Calculated properties

| Compound | System | Functional | Remark | Absolute height of the 1st of 2 peaks in the oxygen K-edge absorption spectrum [Mb] | σ_peak (O K-edge, 2nd of 2 peaks) [Mb] |
|---|---|---|---|---|---|
| low-density a-InGaZnO4 model with ρ = 5.53 g·cm⁻³ | O atom (neighbours Ga at 1.80 Å (which has 3 O), Zn at 2.20 Å (5 O), In at 2.22 Å (5 O), In at 2.40 Å (6 O); 2.51 Å from the defect) at an O vacancy (charge +2; the missing O was bonded to 2 In, 1 Ga and 1 Zn; nearest metals Ga at 2.2 Å, In at 2.3 Å, In at 2.6 Å, Zn at 3.7 Å and Zn at 3.7 Å), 1 eV broadening, energy scale calibrated to ZnO's measured peak | r2SCAN with a full core hole | not checked against measurements; a learned potential made the glass; includes a lasting rearrangement of the glass | 1.20 | 0.90 |